First-principles data

Crystal, Symmetry, System, Functional, Energy relative to the unstrained cell [meV/atom], "Mean in-plane stress, positive in tension [GPa]"
NiFeMn, "I4mm, tetragonal", +0.75% (001) biaxial strain, MEAM (force field), 0.656, 1.183